trigonal lutetium yttrium copper germanide LuY7Cu8Ge8 in P3m1, spin polarization neglected
functional: r2SCAN+rVV10
shear modulus μ: 49.6 GPa
E: 125 GPa

hexagonal WOs3 intermetallic in P63/mmc
functional: r2SCAN
shear modulus μ: 230 GPa
E: 579 GPa

Li2Cu5AsCl in P4/nmm
functional: r2SCAN
shear modulus μ: 28 GPa
E: 72 GPa

trigonal iron molybdenum fluoride FeMoF6 in P-3m1
functional: r2SCAN+U
shear modulus μ: 26 GPa
E: 63 GPa

LiPt2Al in P4/mmm
functional: r2SCAN
shear modulus μ: 79 GPa
E: 204 GPa

LiMgTiSbO6 in R3
functional: r2SCAN+U
shear modulus μ: 71 GPa
E: 180 GPa

perovskite SrRhO3
functional: PBEsol
shear modulus μ: 37 GPa
E: 97 GPa

MnRu7Si8 in R3
functional: r2SCAN
shear modulus μ: 105 GPa
E: 270 GPa

tetragonal K4Re2OCl10 in I4/mmm
functional: r2SCAN+rVV10
shear modulus μ: 12 GPa
E: 29 GPa

Be9BO9N in Pmm2
functional: r2SCAN
shear modulus μ: 179 GPa
E: 428 GPa

KMn2F7 in Cmce
functional: r2SCAN+U
shear modulus μ: 33 GPa
E: 80 GPa

MgAl2GeO6 in P21/c
functional: r2SCAN
shear modulus μ: 96 GPa
E: 241 GPa

monoclinic praseodymium trihydride (PrH3) in C2/m
functional: r2SCAN
shear modulus μ: 53 GPa
E: 130 GPa

RhSF in C2/m
functional: r2SCAN
shear modulus μ: 22 GPa
E: 54 GPa

monoclinic iron cobalt arsenide Fe3CoAs4 in P21/m
functional: r2SCAN
shear modulus μ: 88 GPa
E: 208 GPa

Cu2NiCl6 in C2/m
functional: r2SCAN+U
shear modulus μ: 9 GPa
E: 23 GPa